First-principles data

1. bare Mo(110) surface, Cl atom (in AlCl; bonded to Al) of reacted AlCl3 (split into AlCl (on Mo) and 2 × Cl (on Mo)), surface concentration Γ = 0.89 nm⁻²: PBEsol ΔSCF on r2SCAN+rVV10 geometries (remark: not checked against measurements; other products may be lower; a charge-transfer final state, so the main line may lie higher) Cl 2p3/2 core-level shift (CLS) from Cl bound to Al in gas-phase AlCl₃ after conversion to the vacuum scale by adding the adsorbate-free surface's work function -2.97 eV
2. amorphous Al₂O₃ surface with OH at an areal density of 7.2 nm⁻², Cl atom (bonded to Sn; Cl-Sn 2.34 Å; one of 2 alike) of intact adsorbed SnCl4, surface concentration Γ = 0.90 nm⁻²: r2SCAN ΔSCF on r2SCAN+rVV10 geometries (remark: not checked against measurements; one small patch, and a learned potential made the glass; the surface is metastable, as it has a lower form) ΔBE(Cl 2p3/2) vs. Cl bonded to Sn in SnCl₄(g) -2.84 eV, Cl 2p3/2 XPS shift due to initial-state effects, relative to Sn-bound Cl in SnCl₄ vapor -2.04 eV, Cl 2p3/2 final-state shift (screening part only) vs. Sn-bonded Cl in SnCl₄(g) -0.80 eV
3. bare Ir(111) surface, Cl atom (in AlCl2; bonded to Al) of the adsorbed product of the step AlCl3 → AlCl2* + Cl*, surface concentration Γ = 0.98 nm⁻²: PBEsol ΔSCF on r2SCAN+rVV10 geometries (remark: not checked against measurements; the product may have lower forms) Cl 2p3/2 core-level shift (CLS) from Cl bound to Al in gas-phase AlCl₃ after conversion to the vacuum scale by adding the adsorbate-free surface's work function -2.47 eV
4. bare Ru(0001) surface, Cl atom (in ClMoO2; bonded to Mo) of the adsorbed product of the step MoO2Cl2 → MoO2Cl* + Cl*, surface concentration Γ = 0.99 nm⁻²: r2SCAN ΔSCF on r2SCAN+rVV10 geometries (remark: not checked against measurements; the product may have lower forms) Cl 2p3/2 core-level shift (CLS) from Cl bound to Mo in gas-phase MoO₂Cl₂ after conversion to the vacuum scale by adding the adsorbate-free surface's work function -3.06 eV, initial-state term of ΔEB(Cl 2p3/2) relative to Cl attached to Mo in MoO₂Cl₂ gas, after adding the work function Φ of the adsorbate-free surface -0.74 eV, screening term in ΔEB(Cl 2p3/2) relative to Mo-bound Cl in MoO₂Cl₂(g), with the adsorbate-free work function φ added to the Fermi-referenced EB -2.32 eV